Simulation summary

LuInSc$_{2}$Tl$_{4}$Se$_{8}$ (C2/m, No. 12) was studied in r2SCAN, where its ΔH$_{f}$ equals -1.26 eV/atom.